{"formula": "baghdadite (ZrCa3Si2O9)", "case": "La_Ca defect, site 4e at 0.12 0.17 0.09", "xc": "r²SCAN with HSE06 band edges", "transition level ε(0/+) measured from the VBM [eV]": 5.44, "transition level ε(0/+) measured down from the CBM [eV]": 0.89, "transition level ε(-/0) measured from the VBM [eV]": 5.70, "transition level ε(-/0) measured down from the CBM [eV]": 0.63, "transition level ε(2-/-) measured from the VBM [eV]": 6.13, "transition level ε(2-/-) measured down from the CBM [eV]": 0.20}